Computed values

| formula | case | method | remark | oxygen 1s ionisation energy referred to the adsorbate-free surface's vacuum level after calibration against a single measured line [eV] | O 1s binding energy shift relative to the substrate peak [eV] |
|---|---|---|---|---|---|
| α-cristobalite SiO2 (101) with silanol number α_OH = 4.9 nm⁻² (single silanols) | surface O atom (bonded to H and Si, and to Hf of the adsorbate; level with the adsorbate-free surface's top heavy atom) beside the adsorbed product of the step O-Hf(NEt2)3* + H2O → O-Hf(NEt2)2(OH)* + HNEt2 (earlier: Hf(NEt2)4 binds at O-H and loses NEt2 as HNEt2), θ = 0.61 nm⁻² | PBEsol ΔSCF on r2SCAN+rVV10 geometries | its lab check passed, but had no case like this; the product may have lower forms | 538.71 | 0.77 |